Computed values

Compound  Space group  Case  Theory  Remark  Result
4H-SiC  -  C–S defect pair (C_i–S_C), on the hexagonal site of C, net spin 0 μB at charge 0 and 1 μB at charge -1  HISS  it has rearranged away from the named sites; such values missed their lab check  lattice relaxation energy in charge state 0, starting from the relaxed structure of charge state -1 0.58 eV; Huang–Rhys S of the final charge state 0 after a vertical transition at the geometry of charge state -1 9.3; energy of the effective phonon mode at charge 0, 1D configuration coordinate for the 0/-1 transition 58 meV; energy of the effective phonon mode at charge -1, 1D configuration coordinate for the 0/-1 transition 56 meV; FWHM at 0 K of the luminescence from hole capture by a centre of charge -1 0.46 eV
monoclinic HfO2  -  vacancy–S defect pair (V_O–S_O), on the O site with 3 Hf neighbours at a mean 2.08 Å and the O site with 3 Hf neighbours at a mean 2.08 Å, net spin 1 μB at charge -1 and 0 μB at charge -2  HSE  it has rearranged away from the named sites; one charge is never the lowest (negative U); such values missed their lab check  lattice relaxation energy in charge state -1, starting from the relaxed structure of charge state -2 0.76 eV; Huang–Rhys S of the final charge state -1 after a vertical transition at the geometry of charge state -2 27; energy of the effective phonon mode at charge -1, 1D configuration coordinate for the -1/-2 transition 21 meV; lattice relaxation energy in charge state -2, starting from the relaxed structure of charge state -1 0.66 eV; Huang–Rhys S of the final charge state -2 after a vertical transition at the geometry of charge state -1 22; energy of the effective phonon mode at charge -2, 1D configuration coordinate for the -1/-2 transition 20 meV
zinc-blende GaAs  -  Cu incorporated on the Ga sublattice, net spin 1 μB at charge -1 and 0 μB at charge -2  r²SCAN  such values missed their lab check  lattice relaxation energy in charge state -1, starting from the relaxed structure of charge state -2 0.07 eV; Huang–Rhys S of the final charge state -1 after a vertical transition at the geometry of charge state -2 4.3; energy of the effective phonon mode at charge -1, 1D configuration coordinate for the -1/-2 transition 14 meV; lattice relaxation energy in charge state -2, starting from the relaxed structure of charge state -1 0.07 eV; Huang–Rhys S of the final charge state -2 after a vertical transition at the geometry of charge state -1 4.4; energy of the effective phonon mode at charge -2, 1D configuration coordinate for the -1/-2 transition 15 meV
bixbyite In2O3  Ia-3  Ti on In's site next to a vacancy of In, on the In site with 6 O neighbours at a mean 2.18 Å and the In site with 6 O neighbours at a mean 2.19 Å, net spin 1 μB at charge +1 and 0 μB at charge 0  HSE  one charge is never the lowest (negative U); such values missed their lab check  lattice relaxation energy in charge state +1, starting from the relaxed structure of charge state 0 1.42 eV; Huang–Rhys S of the final charge state +1 after a vertical transition at the geometry of charge state 0 42; energy of the effective phonon mode at charge +1, 1D configuration coordinate for the +1/0 transition 31 meV; lattice relaxation energy in charge state 0, starting from the relaxed structure of charge state +1 1.46 eV; Huang–Rhys S of the final charge state 0 after a vertical transition at the geometry of charge state +1 45; energy of the effective phonon mode at charge 0, 1D configuration coordinate for the +1/0 transition 30 meV
β-Ga2O3  C2/m  Co on Ga's site, on the Ga site with 6 O neighbours at a mean 2.00 Å, net spin 0 μB at charge 0 and 1 μB at charge -1, in a metastable form at charge -1  r²SCAN  the spin is unsure; a lower electronic state was found; such values missed their lab check  lattice relaxation energy in charge state 0, starting from the relaxed structure of charge state -1 1.19 eV; Huang–Rhys S of the final charge state 0 after a vertical transition at the geometry of charge state -1 21; energy of the effective phonon mode at charge 0, 1D configuration coordinate for the 0/-1 transition 52 meV; energy of the effective phonon mode at charge -1, 1D configuration coordinate for the 0/-1 transition 44 meV
InGaZnO4  P2/m  O–Hf defect pair (O_i–Hf_In), with its cations ordered, on the In site with 6 O neighbours at a mean 2.19 Å, net spin 0 μB at charge +1 and 1 μB at charge 0, in a metastable form at charge +1  r²SCAN  a lower electronic state was found; one charge is never the lowest (negative U); such values missed their lab check  lattice relaxation energy in charge state +1, starting from the relaxed structure of charge state 0 1.87 eV; Huang–Rhys S of the final charge state +1 after a vertical transition at the geometry of charge state 0 39; energy of the effective phonon mode at charge +1, 1D configuration coordinate for the +1/0 transition 46 meV; energy of the effective phonon mode at charge 0, 1D configuration coordinate for the +1/0 transition 31 meV
c-BAs  -  As antisite on the B site, net spin 0 μB at charge +2 and 1 μB at charge +1  HISS  such values missed their lab check  lattice relaxation energy in charge state +2, starting from the relaxed structure of charge state +1 0.08 eV; Huang–Rhys S of the final charge state +2 after a vertical transition at the geometry of charge state +1 2.4; energy of the effective phonon mode at charge +2, 1D configuration coordinate for the +2/+1 transition 34 meV; lattice relaxation energy in charge state +1, starting from the relaxed structure of charge state +2 0.08 eV; Huang–Rhys S of the final charge state +1 after a vertical transition at the geometry of charge state +2 2.5; energy of the effective phonon mode at charge +1, 1D configuration coordinate for the +2/+1 transition 32 meV
zinc-blende CdTe  F-43m  F incorporated on the Te sublattice, net spin 1 μB at charge 0 and 0 μB at charge -1  r²SCAN  one charge is never the lowest (negative U); it has rearranged away from the named sites; such values missed their lab check  lattice relaxation energy in charge state 0, starting from the relaxed structure of charge state -1 0.44 eV; lattice relaxation energy in charge state -1, starting from the relaxed structure of charge state 0 0.61 eV
zinc-blende SiGe  F-43m  B on Si's site next to a vacancy of Si, an ordered alloy, net spin 1 μB at charge -2 and 0 μB at charge -3  HSE  the spin is unsure; the same atoms are lower as another defect; the pair isn't bound at some charges; such values missed their lab check  lattice relaxation energy in charge state -2, starting from the relaxed structure of charge state -3 0.17 eV; Huang–Rhys S of the final charge state -2 after a vertical transition at the geometry of charge state -3 15; energy of the effective phonon mode at charge -2, 1D configuration coordinate for the -2/-3 transition 11 meV; lattice relaxation energy in charge state -3, starting from the relaxed structure of charge state -2 0.16 eV; Huang–Rhys S of the final charge state -3 after a vertical transition at the geometry of charge state -2 15; energy of the effective phonon mode at charge -3, 1D configuration coordinate for the -2/-3 transition 10 meV
α-quartz SiO2  P3221  Ge–B defect pair (Ge_Si–B_Si), net spin 1 μB at charge -2 and 0 μB at charge -3, in a metastable form at charge -2  HISS  it has rearranged away from the named sites; one charge is never the lowest (negative U); the pair isn't bound at some charges; an unsure charge correction; such values missed their lab check  lattice relaxation energy in charge state -2, starting from the relaxed structure of charge state -3 1.47 eV; Huang–Rhys S of the final charge state -2 after a vertical transition at the geometry of charge state -3 35; energy of the effective phonon mode at charge -2, 1D configuration coordinate for the -2/-3 transition 35 meV; lattice relaxation energy in charge state -3, starting from the relaxed structure of charge state -2 1.60 eV; Huang–Rhys S of the final charge state -3 after a vertical transition at the geometry of charge state -2 37; energy of the effective phonon mode at charge -3, 1D configuration coordinate for the -2/-3 transition 37 meV
diamond (C)  -  Ti substitutional, net spin 0 μB at charge 0 and 1 μB at charge -1  HSE  such values missed their lab check  lattice relaxation energy in charge state 0, starting from the relaxed structure of charge state -1 0.11 eV; Huang–Rhys S of the final charge state 0 after a vertical transition at the geometry of charge state -1 3.0; energy of the effective phonon mode at charge 0, 1D configuration coordinate for the 0/-1 transition 36 meV; lattice relaxation energy in charge state -1, starting from the relaxed structure of charge state 0 0.76 eV; Huang–Rhys S of the final charge state -1 after a vertical transition at the geometry of charge state 0 24; energy of the effective phonon mode at charge -1, 1D configuration coordinate for the 0/-1 transition 32 meV
cubic Y2O3  Ia-3  vanadium incorporated on the Y sublattice, on the Y site with 6 O neighbours at a mean 2.28 Å, net spin 1 μB at charge +3 and 0 μB at charge +2  HISS  such values missed their lab check  lattice relaxation energy in charge state +3, starting from the relaxed structure of charge state +2 1.41 eV; Huang–Rhys S of the final charge state +3 after a vertical transition at the geometry of charge state +2 40; energy of the effective phonon mode at charge +3, 1D configuration coordinate for the +3/+2 transition 31 meV; lattice relaxation energy in charge state +2, starting from the relaxed structure of charge state +3 1.47 eV; Huang–Rhys S of the final charge state +2 after a vertical transition at the geometry of charge state +3 41; energy of the effective phonon mode at charge +2, 1D configuration coordinate for the +3/+2 transition 31 meV
β-Si3N4  -  P–Ge defect pair (P_Si–Ge_Si), net spin 1 μB at charge -2 and 0 μB at charge -3  HISS  it has rearranged away from the named sites; one charge is never the lowest (negative U); the pair isn't bound at some charges; such values missed their lab check  lattice relaxation energy in charge state -2, starting from the relaxed structure of charge state -3 1.46 eV; Huang–Rhys S of the final charge state -2 after a vertical transition at the geometry of charge state -3 29; energy of the effective phonon mode at charge -2, 1D configuration coordinate for the -2/-3 transition 46 meV; lattice relaxation energy in charge state -3, starting from the relaxed structure of charge state -2 1.33 eV; Huang–Rhys S of the final charge state -3 after a vertical transition at the geometry of charge state -2 23; energy of the effective phonon mode at charge -3, 1D configuration coordinate for the -2/-3 transition 54 meV
monoclinic ZrO2  P21/c  As incorporated on the O sublattice, on the O site with 3 Zr neighbours at a mean 2.09 Å, net spin 1 μB at charge +2 and 0 μB at charge +1  r²SCAN  it has rearranged away from the named sites; one charge is never the lowest (negative U); such values missed their lab check  lattice relaxation energy in charge state +2, starting from the relaxed structure of charge state +1 0.97 eV; Huang–Rhys S of the final charge state +2 after a vertical transition at the geometry of charge state +1 25; energy of the effective phonon mode at charge +2, 1D configuration coordinate for the +2/+1 transition 32 meV; lattice relaxation energy in charge state +1, starting from the relaxed structure of charge state +2 0.82 eV; Huang–Rhys S of the final charge state +1 after a vertical transition at the geometry of charge state +2 28; energy of the effective phonon mode at charge +1, 1D configuration coordinate for the +2/+1 transition 23 meV
alpha-Al2O3  R-3c  interstitial Cu, net spin 0 μB at charge +1 and 1 μB at charge 0  r²SCAN  one charge is never the lowest (negative U); from an extrapolated curve; such values missed their lab check  lattice relaxation energy in charge state 0, starting from the relaxed structure of charge state +1 1.77 eV; Huang–Rhys S of the final charge state 0 after a vertical transition at the geometry of charge state +1 57
wurtzite AlN  -  Pt incorporated on the Al sublattice, net spin 2 μB at charge +1 and 3 μB at charge 0  HSE  such values missed their lab check  lattice relaxation energy in charge state +1, starting from the relaxed structure of charge state 0 0.74 eV; Huang–Rhys S of the final charge state +1 after a vertical transition at the geometry of charge state 0 28; energy of the effective phonon mode at charge +1, 1D configuration coordinate for the +1/0 transition 21 meV; lattice relaxation energy in charge state 0, starting from the relaxed structure of charge state +1 0.89 eV; Huang–Rhys S of the final charge state 0 after a vertical transition at the geometry of charge state +1 32; energy of the effective phonon mode at charge 0, 1D configuration coordinate for the +1/0 transition 23 meV
diamond-cubic Ge  -  C–C defect pair (C_Ge–C_Ge), net spin 0 μB at charge 0 and 1 μB at charge -1  DD-r2SCAN  the pair isn't bound at some charges; from an extrapolated curve; such values missed their lab check  lattice relaxation energy in charge state 0, starting from the relaxed structure of charge state -1 0.49 eV; lattice relaxation energy in charge state -1, starting from the relaxed structure of charge state 0 0.91 eV
hafnon (HfSiO4)  -  Si antisite on the Hf site, net spin 1 μB at charge +1 and 0 μB at charge 0  DD-r2SCAN  the same atoms are lower as another defect; such values missed their lab check  lattice relaxation energy in charge state +1, starting from the relaxed structure of charge state 0 1.11 eV; Huang–Rhys S of the final charge state +1 after a vertical transition at the geometry of charge state 0 28; energy of the effective phonon mode at charge +1, 1D configuration coordinate for the +1/0 transition 32 meV; lattice relaxation energy in charge state 0, starting from the relaxed structure of charge state +1 1.47 eV; Huang–Rhys S of the final charge state 0 after a vertical transition at the geometry of charge state +1 34; energy of the effective phonon mode at charge 0, 1D configuration coordinate for the +1/0 transition 38 meV
HfZrO4  Pc  Y on Zr's site next to interstitial H, net spin 0 μB at charge 0 and 1 μB at charge -1  DD-r2SCAN  one charge is never the lowest (negative U); from an extrapolated curve; such values missed their lab check  lattice relaxation energy in charge state -1, starting from the relaxed structure of charge state 0 1.00 eV; Huang–Rhys S of the final charge state -1 after a vertical transition at the geometry of charge state 0 19
Si2N2O  Cmc21  C on N's site, net spin 0 μB at charge +1 and 1 μB at charge 0  DD-r2SCAN  such values missed their lab check  lattice relaxation energy in charge state +1, starting from the relaxed structure of charge state 0 0.81 eV; Huang–Rhys S of the final charge state +1 after a vertical transition at the geometry of charge state 0 12; energy of the effective phonon mode at charge +1, 1D configuration coordinate for the +1/0 transition 57 meV; lattice relaxation energy in charge state 0, starting from the relaxed structure of charge state +1 0.90 eV; Huang–Rhys S of the final charge state 0 after a vertical transition at the geometry of charge state +1 12; energy of the effective phonon mode at charge 0, 1D configuration coordinate for the +1/0 transition 62 meV
tetragonal SrTiO3  I4/mcm  Ir incorporated on the Ti sublattice, net spin 2 μB at charge +1 and 1 μB at charge 0  r²SCAN  depends on the cell's size; may include a distortion of the host itself; such values missed their lab check  lattice relaxation energy in charge state +1, starting from the relaxed structure of charge state 0 0.72 eV; Huang–Rhys S of the final charge state +1 after a vertical transition at the geometry of charge state 0 13; energy of the effective phonon mode at charge +1, 1D configuration coordinate for the +1/0 transition 42 meV; lattice relaxation energy in charge state 0, starting from the relaxed structure of charge state +1 0.73 eV; Huang–Rhys S of the final charge state 0 after a vertical transition at the geometry of charge state +1 13; energy of the effective phonon mode at charge 0, 1D configuration coordinate for the +1/0 transition 43 meV
wurtzite ZnO  P63mc  Co on Zn's site, net spin 4 μB at charge +1 and 3 μB at charge 0  DD-r2SCAN  such values missed their lab check  lattice relaxation energy in charge state +1, starting from the relaxed structure of charge state 0 0.93 eV; Huang–Rhys S of the final charge state +1 after a vertical transition at the geometry of charge state 0 15; energy of the effective phonon mode at charge +1, 1D configuration coordinate for the +1/0 transition 61 meV; lattice relaxation energy in charge state 0, starting from the relaxed structure of charge state +1 0.95 eV; Huang–Rhys S of the final charge state 0 after a vertical transition at the geometry of charge state +1 16; energy of the effective phonon mode at charge 0, 1D configuration coordinate for the +1/0 transition 57 meV
ordered Ga0.875Al0.125As  F-43m  Mo at an interstitial site, an ordered alloy  DD-RSH-CAM  a lower state may be missing; unreliable, as a larger cell changes the relaxation energy greatly; this method missed its lab check on levels  E_rel (h⁺ capture at q = 0) 0.16 eV; avg. phonon energy (h⁺ capture at q = 0) 24 meV
diamond cubic Si  -  Pt–Ge defect pair (Pt_Si–Ge_Si), net spin 1 μB at charge +1 and 0 μB at charge 0  HISS  the spin is unsure; the pair isn't bound at some charges; such values missed their lab check  lattice relaxation energy in charge state +1, starting from the relaxed structure of charge state 0 0.18 eV; Huang–Rhys S of the final charge state +1 after a vertical transition at the geometry of charge state 0 17; energy of the effective phonon mode at charge +1, 1D configuration coordinate for the +1/0 transition 11 meV; lattice relaxation energy in charge state 0, starting from the relaxed structure of charge state +1 0.19 eV; Huang–Rhys S of the final charge state 0 after a vertical transition at the geometry of charge state +1 12; energy of the effective phonon mode at charge 0, 1D configuration coordinate for the +1/0 transition 16 meV